DFT results

At the transition-state theory on ωB97M-V//r²SCAN+rVV10 level, the reaction F* + aniline → NHPh* + HF on amorphous HfO₂ slab terminated by 6.7 F per nm² (cell footprint 1.19 nm², gas pressure set to 10 Pa) (remark: r2SCAN+rVV10 missed its lab check on sticking probabilities; includes a rearrangement of the surface; one patch of a glass that a learned potential made; the slab has a lower form) shows an Arrhenius activation energy of the reaction from the adsorbed state at 250 °C of 1.93 eV and a log10 of the rate constant from the adsorbed state in s⁻¹ at 250 °C of -6.0.
At the transition-state theory on optB88-vdW//r²SCAN+rVV10 level, the reaction O-H* + TaCl5 → O-TaCl4* + HCl on amorphous SiO₂ film surface with an areal OH density of 4.1/nm² (cell footprint 1.45 nm², gas pressure set to 10 Pa) (remark: r2SCAN+rVV10 missed its lab check on sticking probabilities; a lower path may exist; one patch of a glass that a learned potential made; the saddle may be that of another motion; the slab has a lower form) shows an Arrhenius activation energy of the reaction from the adsorbed state at 250 °C of 0.65 eV, a log10 of the rate constant from the adsorbed state in s⁻¹ at 250 °C of 8.8, a log10 of the back-reaction rate constant in s⁻¹ at 250 °C of 7.7 and a lg of the reactive collision probability at the surface at 250 °C of 0.0.
At the transition-state theory on HSE06-D3(BJ)//r²SCAN+rVV10 level, the reaction [C2H3O2]* + Mo(MeCp)(CO)2(NO) → [C2H3O2]Mo(MeCp)(CO)(NO)* + CO (Mo(MeCp)(CO)2(NO) = dicarbonyl(methylcyclopentadienyl)(nitrosyl)molybdenum) at a full inhibitor layer of acetic acid (bound by AcOH + NH2* → C2H3O2* + NH3; 4.3 per nm²) on NH₂/NH-terminated amorphous Si₃N₄ (4.3 NH₂/nm², 4.3 NH/nm²) (cell footprint 1.16 nm², gas pressure set to 10 Pa) (remark: not checked against measurements; an unconfirmed saddle; its edge-sharing tetrahedra may be unusually reactive; one patch of a glass that a learned potential made; the slab has a lower form; with estimated vibrations) shows an Arrhenius activation energy of the reaction from the adsorbed state at 250 °C of 2.02 eV, a log10 of the rate constant from the adsorbed state in s⁻¹ at 250 °C of -7.1, a log10 of the back-reaction rate constant in s⁻¹ at 250 °C of 5.8 and a lg of the reactive collision probability at the surface at 250 °C of -17.7.
At the transition-state theory on rev-vdW-DF2//r²SCAN+rVV10 level, the reaction O-H* + MoO2Br2 → O-MoO2Br* + HBr at a full inhibitor layer of bis(dimethylamino)dimethylsilane (bound by SiMe2(NMe2)2 + H* → SiC4H12N* + C2H7N; 1.8 per nm²), less one molecule per cell, on amorphous Al₂O₃ film surface with an areal OH density of 7.2/nm² (cell footprint 1.11 nm², gas pressure set to 10 Pa) (remark: not checked against measurements; one patch of a glass that a learned potential made; the slab has a lower form; with estimated vibrations) shows an Arrhenius activation energy of the reaction from the adsorbed state at 400 °C of 0.64 eV, a log10 of the rate constant from the adsorbed state in s⁻¹ at 400 °C of 8.4, a log10 of the back-reaction rate constant in s⁻¹ at 400 °C of 9.0, an E_a,des of the gaseous product at 400 °C (Arrhenius) of 0.24 eV, a decadic logarithm of the rate constant for release of the gaseous product from the surface in s⁻¹ at 400 °C of 13.0 and a lg of the reactive collision probability at the surface at 400 °C of -1.2.
According to transition-state theory on rev-vdW-DF2//r²SCAN+rVV10, the reaction [C4H9S]* + TiCl4 → Cl* + [C4H9S]TiCl3 at a full inhibitor layer of butanethiol (bound by BuSH → C4H9S* + ½ H2; 5.7 per nm²) on clean (0001) facet of Ru (cell footprint 1.57 nm², gas pressure set to 10 Pa) (remark: not checked against measurements; from a constrained structure, not a true saddle; the top may be a constrained point on the way into the layer; with estimated vibrations) has an Arrhenius activation energy of the reaction from the adsorbed state at 250 °C of 2.81 eV, a log10 of the rate constant from the adsorbed state in s⁻¹ at 250 °C of -15.0 and a lg of the reactive collision probability at the surface at 250 °C of -26.6.
At the transition-state theory on r²SCAN+rVV10 level, the reaction Ru(tmm)(CO)3 → C7H5O3Ru* + H* (by C-H scission; Ru(tmm)(CO)3 = tricarbonyl(trimethylenemethane)ruthenium) at a full inhibitor layer of (dimethylamino)trimethylsilane (bound by SiMe3(NMe2) → SiC5H14N* + ½ H2; 2.0 per nm²) on bare W(110) (1.48 nm² cell, gas at 10 Pa) (remark: not checked against measurements; with estimated vibrations) shows an Arrhenius activation energy of the reaction from the adsorbed state at 250 °C of 0.55 eV, a log10(A / s⁻¹) for the reaction from the adsorbed state at 250 °C of 10.3, a log10 of the rate constant from the adsorbed state in s⁻¹ at 250 °C of 5.1, a log10 of the back-reaction rate constant in s⁻¹ at 250 °C of 5.4 and a lg of the reactive collision probability at the surface at 250 °C of -9.8.
At the transition-state theory on r²SCAN+rVV10 level, the reaction benzotriazole → C6H5N3* (with its ring open) on bare Mo(110) (1.12 nm² cell, gas at 10 Pa) (remark: this method missed its lab check on sticking probabilities) shows an Arrhenius activation energy of the reaction from the adsorbed state at 250 °C of 0.15 eV, a log10(A / s⁻¹) for the reaction from the adsorbed state at 250 °C of 13.3, a log10 of the rate constant from the adsorbed state in s⁻¹ at 250 °C of 11.8, a log10 of the back-reaction rate constant in s⁻¹ at 250 °C of 2.5 and a lg of the reactive collision probability at the surface at 250 °C of 0.0.
At the transition-state theory on rev-vdW-DF2//r²SCAN+rVV10 level, the reaction iPrOH → C3H7O* + H* (by C-H scission, on the surface's metal atoms; iPrOH = isopropanol) on bare TiN(100) (1.16 nm² cell, gas at 10 Pa) (remark: this method missed its lab check on sticking probabilities; its electronic state is in doubt; with estimated vibrations) shows an Arrhenius activation energy of the reaction from the adsorbed state at 250 °C of 1.68 eV and a log10 of the rate constant from the adsorbed state in s⁻¹ at 250 °C of -3.4.